* Mg3ZnSi3As6Se in R3: r2SCANh ΔE_f -0.52 eV/atom
* ordered Ga0.5Al0.5N in P3m1: r2SCAN ΔE_f -1.13 eV/atom
* MnCo3 in P4/mmm: r2SCAN ΔE_f -0.12 eV/atom
* K2Ni2O3 in P2_1/c: r2SCAN+U ΔE_f -1.16 eV/atom
* Ni2FeF6 in Pbcn: r2SCAN+U ΔE_f -2.37 eV/atom
* CsVN2 in Immm: r2SCAN ΔE_f -0.82 eV/atom
* Lu2IBr5 in C2: r2SCAN ΔE_f -1.98 eV/atom
* InS in P31m: r2SCAN ΔE_f -0.60 eV/atom [experiment: InS (Pnnm): formation enthalpy = -33 kcal/mol (298 K)]
* KN3H in P1: HSE06 ΔE_f -0.14 eV/atom
* MgGeN2 in P4_12_12: r2SCAN ΔE_f -0.70 eV/atom
* eakerite (Ca2Al2SnSi6O18(OH)2·2H2O): r2SCAN ΔE_f -2.60 eV/atom
* Al2SiSe in I-42d: r2SCAN+rVV10 ΔE_f -0.35 eV/atom
* Zr4Mo in P-1: r2SCAN ΔE_f 0.05 eV/atom
* InGa3Al3 in I4mm: r2SCAN ΔE_f 0.10 eV/atom
* LiPt2Ga4 in R-3m: r2SCAN ΔE_f -0.67 eV/atom
* SrLaAlSiO6 in F-43m: r2SCAN ΔE_f -3.35 eV/atom
* Fe4Co8Ga3Ge in R-3m: r2SCAN ΔE_f -0.25 eV/atom
* PtIrO2 in R-3m: r2SCAN ΔE_f -0.44 eV/atom
* RbAlO2 in Pbca: r2SCAN ΔE_f -2.79 eV/atom
* Mg2HfB6 in P6/mmm: r2SCAN ΔE_f -0.47 eV/atom
* SrLaC4 in P4/mmm: r2SCAN ΔE_f -0.20 eV/atom
* Cs2LiTaO4 in Pca21: r2SCANh ΔE_f -2.49 eV/atom
* Sn6Ge in P4_2/ncm: r2SCAN ΔE_f 0.06 eV/atom
* ordered ReSe0.5S1.5 in Imm2: vdW-DF-cx ΔE_f -0.55 eV/atom
* Cs2KSc(BO3)2 in P2_1: r2SCAN ΔE_f -2.66 eV/atom
* Y2CSe in R-3m: HSE06 ΔE_f -1.34 eV/atom
* Re7Mn2Cu in P-6m2: r2SCAN ΔE_f 0.04 eV/atom
* K2Ge2S5·H2O in P1: r2SCAN ΔE_f -0.91 eV/atom
* HgTaO3 in P4_12_12: r2SCAN ΔE_f -2.29 eV/atom
* CrB-type ScSi in Cmcm: r2SCAN ΔE_f -0.87 eV/atom
* K3BaNb4O12 in Im-3m: r2SCAN ΔE_f -2.88 eV/atom
* Heusler YPd2Sb: r2SCAN ΔE_f -0.89 eV/atom